First-principles data

Q: What does RPBE//rev-vdW-DF2 give for the reaction Ru(EtCp)* → Ru(cyclo[C(CHCH3)CHCHCHCH])* + H* on Ru/Si-terminated CsCl-type RuSi(110)?
A: The forward barrier Ea,fwd, referenced to the adsorbed reactant is 1.28 eV.